DFT results

Within r²SCAN+rVV10, an N atom (bonded to 2 C and Si) of intact adsorbed SiH(NMe2)3 on hydroxylated (-111) surface of monoclinic ZrO2 with 4.5 bridging OH groups per nm² (adsorbed at an areal density of 0.75/nm²) (remark: a bond of the surface opens) is found to have a N-C bond distance of 1.45 Å, a N-Si bond distance of 1.72 Å and a vertical distance above the highest heavy atom of the adsorbate-free surface of 3.5 Å.
An N atom (in C6H18N3Zr; bonded to 2 C and Zr, and to Ti of the surface; one of 2 alike) of the adsorbed product of the step Zr(NMe2)4 → Zr(NMe2)3* + NMe2* on bare TiN(100) (coverage 0.86 per nm²) was studied in r²SCAN+rVV10 (remark: the program warned about the relaxation's electronic state; the product may have lower forms), where its N-C bond distance equals 1.46 Å, its N-Zr bond distance equals 2.16 Å, its length of the N-Ti bond to the substrate equals 2.32 Å and its vertical distance above the highest heavy atom of the adsorbate-free surface equals 2.3 Å.
Within r²SCAN+rVV10, an N atom (in a molecule with no bond to the surface; bonded to 2 C and Hf; accepting an H bond from N; one of 4 alike) of intact adsorbed Hf(NMe2)4 on β-Si3N4(0001) with 6.0 NH2 and 6.0 NH per nm² (coverage 0.67 per nm²) is found to have a N-C bond distance of 1.45 Å, a N-Hf bond distance of 2.04 Å, a length of the hydrogen bond accepted from nitrogen, measured between H and the acceptor of 2.34 Å and a vertical distance above the highest heavy atom of the adsorbate-free surface of 3.0 Å.